{"compound": "diffusion of the interstitial Al along the Σ5 (310)[001] symmetric tilt grain boundary in rock-salt TiN", "method": "r²SCAN", "remark": "not checked against measurements", "segregation energy from the same defect in bulk TiN (negative if bound) [eV]": -6.61}